According to r2SCAN, Cr2CoIr in I4/mmm has an ε_1 at 633 nm of 5.2 and an absorptive part ε_2 of the complex permittivity for 633 nm light of 31. According to r²SCAN+rVV10 shifted to the HSE06 gap, orthorhombic KLiPaSe3 in Cmcm has a n_a(589 nm) of 2.40, a refractive index n_b at 589 nm of 2.18 and a refractive index n_c at 589 nm of 2.33. According to r2SCAN, monoclinic Co3Ni4Pt2 in C2/m has a V/N of 12 Å³/atom. According to r2SCAN, cubic BaMg3Ir in Pm-3m has a shear modulus μ of 20.0 GPa, an elastic modulus of 52.8 GPa, a Poisson's ratio ν of 0.32, a density ρ of 4.95 g/cm^3, a bulk modulus (K) of 49.0 GPa and an A^U of 2.6.